DFT results

FePd8Au3 (P-1, No. 2) by r²SCAN -> bulk resistivity times mean free path along the axis where the product is largest 13.3 ×10⁻¹⁶ Ω m², transport spin polarization 39 %
La3Cu3Au2 (Cmcm, No. 63) by r²SCAN -> bulk resistivity times mean free path along the axis where the product is largest 28.5 ×10⁻¹⁶ Ω m²
Y5Ni2 (C2/c, No. 15) by r²SCAN -> bulk resistivity times mean free path along the axis where the product is largest 29.6 ×10⁻¹⁶ Ω m²
Ag2PO4 (P21/m) by r²SCAN -> bulk resistivity times mean free path along the axis where the product is largest 121 ×10⁻¹⁶ Ω m², transport spin polarization -96 %
Ba2Pd4Zn3In (P-4m2, No. 115) by r²SCAN -> bulk resistivity times mean free path along the axis where the product is largest 32.5 ×10⁻¹⁶ Ω m²
Ca3Au2Sn4 (C2/m) by r²SCAN -> bulk resistivity times mean free path along the axis where the product is largest 34.5 ×10⁻¹⁶ Ω m²
CuMnAm2O6 (P2_1/c, No. 14) by r2SCAN+U -> bulk resistivity times mean free path along the axis where the product is largest 370 ×10⁻¹⁶ Ω m², transport spin polarization 100 %
Ba2AlGe3 (Fmmm) by r²SCAN -> bulk resistivity times mean free path along the axis where the product is largest 61.8 ×10⁻¹⁶ Ω m²